Computed values

1. gas-phase bond fission of GeFI2 yielding GeFI + I: ωB97M-V//ωB97X-D3(BJ) (remark: not checked against measurements) bond dissociation energy D_0 0.72 eV
2. gas-phase dissociation Zr(SiH3)(OMe)3 → Zr(SiH3)(OMe)2 + OCH3: PBE0-D3(BJ)//ωB97X-D3(BJ) (remark: not checked against measurements) bond dissociation energy D_0 4.95 eV
3. the gas-phase dissociation InEt → In + C2H5: r²SCAN-D4//ωB97X-D3(BJ) (remark: not checked against measurements) bond dissociation energy D_0 1.72 eV
4. the gas-phase dissociation InMe2(SiMe3) → InMe(SiMe3) + CH3: B2GP-PLYP-D3(BJ)//ωB97X-D3(BJ) (remark: not checked against measurements) bond dissociation energy D_0 2.58 eV
5. gas-phase dissociation InMe(acac) → In(acac) + CH3, acac: acetylacetonato: PBE0-D3(BJ)//ωB97X-D3(BJ) (remark: not checked against measurements) bond dissociation energy D_0 0.74 eV
6. loss of H2O from TaCl5(OH2) to give TaCl5 in the gas phase: B2GP-PLYP-D3(BJ)//ωB97X-D3(BJ) (remark: not checked against measurements) bond dissociation energy D_0 0.73 eV
7. gas-phase bond fission of CCl3Br yielding CCl2Br + Cl: CCSD(T)//ωB97X-D3(BJ) (remark: not checked against measurements) bond dissociation energy D_0 2.90 eV
8. the gas-phase dissociation B(iPr)Cl2 → B(iPr)Cl + Cl: B2GP-PLYP-D3(BJ)//ωB97X-D3(BJ) (remark: not checked against measurements) bond dissociation energy D_0 5.15 eV
9. gas-phase dissociation TMCTS → C4H15O4Si4 (SMILES C[Si]1O[SiH](C)O[SiH](C)O[SiH](C)O1) + H, parent molecule: 2,4,6,8-tetramethylcyclotetrasiloxane: B2GP-PLYP-D3(BJ)//ωB97X-D3(BJ) (remark: not checked against measurements) bond dissociation energy D_0 3.96 eV
10. gas-phase dissociation BH2(NHtBu) → BH(NHtBu) + H: CCSD(T)//ωB97X-D3(BJ) (remark: not checked against measurements) bond dissociation energy D_0 4.49 eV
11. gas-phase dissociation NHEt → MeCH=NH + H, parent molecule: ethylaminyl radical: PBE0-D3(BJ)//ωB97X-D3(BJ) (remark: not checked against measurements) bond dissociation energy D_0 1.22 eV
12. the gas-phase dissociation Hmmp → (CH3)2COH + CH2OMe, parent molecule: 1-methoxy-2-methyl-2-propanol: CCSD(T)//ωB97X-D3(BJ) (remark: not checked against measurements) bond dissociation energy D_0 3.61 eV
13. gas-phase dissociation InMe2(OAc) → InMe(OAc) + CH3: r²SCAN-D4//ωB97X-D3(BJ) (remark: not checked against measurements) bond dissociation energy D_0 2.49 eV
14. gas-phase bond fission of IrOBr2 yielding IrOBr + Br: r²SCAN-D4//ωB97X-D3(BJ) (remark: not checked against measurements; includes a large, rough spin-orbit shift) bond dissociation energy D_0 2.90 eV
15. gas-phase bond fission of SiHF2Br yielding SiF2Br + H: PBE0-D3(BJ)//ωB97X-D3(BJ) (remark: not checked against measurements) bond dissociation energy D_0 3.84 eV
16. gas-phase dissociation ZnEt(OtBu) → ZnEt + OtBu: ωB97M-V//ωB97X-D3(BJ) (remark: not checked against measurements) bond dissociation energy D_0 3.78 eV
17. loss of NH2 from TaF(NH2) to give TaF in the gas phase: PBE0-D3(BJ)//ωB97X-D3(BJ) (remark: not checked against measurements; a ground state's spin is unsure) bond dissociation energy D_0 4.54 eV
18. gas-phase bond fission of TaCl2Br yielding TaClBr + Cl: CCSD(T)//ωB97X-D3(BJ) (remark: not checked against measurements; a ground state's spin is unsure) bond dissociation energy D_0 4.66 eV
19. loss of SiH3 from NSi2H6 to give SiH3N in the gas phase, parent molecule: disilylaminyl radical: r²SCAN-D4//ωB97X-D3(BJ) (remark: not checked against measurements) bond dissociation energy D_0 3.94 eV
20. gas-phase bond fission of InCl2(OH2) yielding InCl(OH2) + Cl: CCSD(T)//ωB97X-D3(BJ) (remark: not checked against measurements) bond dissociation energy D_0 2.03 eV
21. gas-phase bond fission of RhF5 yielding RhF4 + F: PBE0-D3(BJ)//ωB97X-D3(BJ) (remark: not checked against measurements) bond dissociation energy D_0 1.44 eV
22. gas-phase bond fission of NbFCl2 yielding NbFCl + Cl: CCSD(T)//ωB97X-D3(BJ) (remark: not checked against measurements) bond dissociation energy D_0 4.36 eV
23. gas-phase bond fission of GeCl(NH2) yielding Ge(NH2) + Cl: PBE0-D3(BJ)//ωB97X-D3(BJ) (remark: not checked against measurements) bond dissociation energy D_0 4.17 eV
24. the gas-phase dissociation Zr(OMe)4(NH3) → Zr(OMe)4 + NH3: r²SCAN-D4//ωB97X-D3(BJ) (remark: not checked against measurements) bond dissociation energy D_0 0.54 eV